First-principles data

N2 Ta1 V1 (space group P-6), -2% biaxial strain in the (0001) plane by DFT (PBE) → mean atomic volume 10.3 Å³ per atom